formula	symmetry	method	square-wire resistivity ρ (w = 8 nm, T = 300 K) [μΩ-cm]
Ti3Ru4Si	P4/mmm	DFT-PBEsol	46.9
La3AsS2	Immm	DFT-PBEsol	30.2
In2AsS	P4/mmm	DFT-PBEsol	22.5
PaCu2In	Fm-3m	DFT-PBEsol	24.8
Ti5ON4	Immm	DFT-PBEsol	26.5
Er2Ru3Si5	Ibam	DFT-PBEsol	168.1
epsilon-titanium monoxide	-	DFT-PBEsol	56.3
WC-type molybdenum phosphide	-	DFT-PBEsol	16.4
NiRhBe2	Fm-3m	DFT-PBEsol	15.8
CaZnSi	P6_3/mmc	DFT-PBEsol	126.1
Lu2CoGe6	C2/m	DFT-PBEsol	57.6
Ca2AlSi3	Imm2	DFT-PBEsol	37.5
Hf2NbTe2	I4/mmm	DFT-PBEsol	37.7
TiVC2	R-3m	DFT-PBEsol	35.1
Ti3NiAl2N	Fd-3m	DFT-PBEsol	128.5
ZrNbTc	I4mm	DFT-PBEsol	16.9
ErNi4As2	P4_2/mnm	DFT-PBEsol	26.5
ZrAs	Fm-3m	DFT-PBEsol	40.6
Sc2TiN3	P-3m1	DFT-PBEsol	30.7